Crystal & System & Theory & Remark & Mean length of the bonds involved in the stretch [Å] \\
\hline
low-cristobalite SiO2(101) (single-silanol coverage: 4.9 nm⁻²) & band of the Si-O stretch of OH bonded to Hf and Si (one mode per cell) at the reacting site after the step O-HfCl3* + H → O-HfCl2* + HCl (earlier: HfCl4 binds at O-H and loses Cl as HCl), slab model with a cell area of 1.6 nm² & rev-vdW-DF2 & the product may have lower forms & 1.693 \\